* Al2 In2 N5 Sc1 [Imm2], lead replacing aluminum, site fraction 1/10: HSE06 calculated widest DOS gap near the Fermi level E_F 2.144 eV, calculated occupied-unoccupied gap 0.000 eV
* Ga7 In1 S4 Te4 [P3m1]: HSE06+D3(BJ) calculated widest DOS gap near the Fermi level E_F 0.329 eV, calculated occupied-unoccupied gap 0.329 eV